Simulation summary

Task: estimate the SevenNet-0 (machine-learned potential) result for C40 CrSi<sub>2</sub> in P6<sub>2</sub>22, hexagonal (+1% [0001] uniaxial strain).
Answer: lowest zone-center optical phonon frequency (negative if imaginary) 118.5 cm-1

Task: estimate the PET-OMat-S (machine-learned potential) result for CuLiB<sub>2</sub>C<sub>2</sub> in P-3m1, trigonal.
Answer: ΔH<sub>f</sub> -0.07 eV per atom